gaseous Cr(CO)4(N2)⁺, quartet, cation of: tetracarbonyl(dinitrogen)chromium
functional: ωB97M-V//ωB97X-D3(BJ)
remark: a ground state's spin is unsure
electronic energy of the doublet relative to the quartet: 0.24 eV

gaseous Co(EtCp)(OH), name: (ethylcyclopentadienyl)(hydroxo)cobalt
functional: B2GP-PLYP-D3(BJ)//ωB97X-D3(BJ)
remark: the doublet is spin-contaminated, so the true gap may differ much
electronic energy of the doublet relative to the quartet: 0.78 eV